DFT results

We ran rev-vdW-DF2 on AlI3 adsorbed on (110)-oriented, Al/Ni-terminated NiAl after prior adsorption of 7.5 Cl atoms per nm² (surface cell area 0.94 nm²) (remark: this method missed its lab check on clean surfaces; it may split as it lands) and found that its adsorption energy (negative if bound) is -1.20 eV. We ran rev-vdW-DF2 on Ru(hfac)2(CO)2 adsorbed on Ru(0001) precovered with 0.6 hfac per nm² (1.59 nm² cell, hfac: hexafluoroacetylacetonate) (remark: this method missed its lab check on clean surfaces; an adsorbed state may be short-lived) and found that its adsorption energy (negative if bound) is -3.27 eV and its change in adsorption energy from the clean surface (positive if weaker) is 0.08 eV.